First-principles data

WC run on MnFe₂Al₃ [Cmmm], pressure: 8 GPa finished: volume = 11.5 A^3/atom
PBEsol run on IrPdGe [P4/nmm], +2% biaxial strain parallel to (100) finished: mean density of states in a window of roughly ±0.2 eV centred on EF = 0.692 states/eV per atom, mean in-plane stress (negative in compression) = 4.284 GPa
PBEsol run on Nb₂VNi [Ama2], ε_[010] = -0.8%, uniaxial finished: volume = 14.7 A^3/atom
rVV10 run on C₆H₈Cl₆Cu₂N₄ [P1̄], -2.4% biaxial strain parallel to (001) (remark: not the ground state) finished: total magnetic moment per atom = 0.08 μB per atom
r2SCAN+D3(BJ) run on In3GaAs3Sb [Cm] finished: formation enthalpy = -0.31 eV atom⁻¹
PBEsol+DMFT run on Ni₄AuSn₅ [P4/mmm] finished: maximum PM-phase persistent d-shell moment = 0.043 μ_B, largest equal-time local magnetic moment of any d shell = 0.931 μ_B, quasiparticle mass enhancement = 1.145
rev-vdW-DF2 run on NaNCO [Pm] finished: mean distance between the sodium site and the 2 closest atoms = 2.397 angstrom
HSE03 run on Ba2Pd2TeSeO12 [C2] finished: electron effective mass = 1.57 m₀
PBEsol run on Sr₄CdS₅ [I4/mmm] finished: θD^el = 319.8 K
PET-MAD-S 1.6 (machine-learned potential) run on TeO3 [R-3c] finished: isotropic shear modulus μ (Hill approximation) = 108.9 GPa, E_VRH = 247.2 GPa, C11 = 228.8 GPa, C12 = -13.27 GPa, C13 = 90.20 GPa, C33 = 280.3 GPa
rVV10 run on C3H9ClSn [P21/m] finished: volume = 11.4 A^3/atom
r2SCAN+rVV10 run on LaYO₂Te [I4mm], -0.8% biaxial strain parallel to (001) finished: volume = 20.3 A^3/atom
r2SCAN run on Sr₃Ta₂O₈ [R3̄m], ε_[11̄00] = -2%, uniaxial (remark: doubtful: the cells may differ in a second way, such as a distortion that only some of them made, so their differences needn't come from the stated change) finished: electron effective mass = 0.44 m₀
MACE-MPA-0 (machine-learned potential) run on Sr₃V₂O₈ [R3̄m], -1% biaxial strain parallel to (101̄0) finished: strain energy Es = 1.384 meV atom⁻¹, mean in-plane stress (negative in compression) = -1.534 GPa
PET-OMat-S (machine-learned potential) run on Mg₂AgGaTe₃Se [Cc] finished: B0 = 38 GPa
PET-MAD-S 1.6 (machine-learned potential) run on Hf2Ta3As4 [Cm] finished: B0 = 107 GPa